We ran HISS on H_O in a-GaSnO (Ga:Sn = 1:1) (mean over sites) (remark: a learned potential made the glass; not checked against measurements; leaves out levels buried in the valence band, so may be too shallow; some of its traps are shallow in r2SCAN, and may ionise in a larger cell) and found that its occupied defect Kohn–Sham eigenvalue relative to the CBM, charge -1 is -1.39 eV.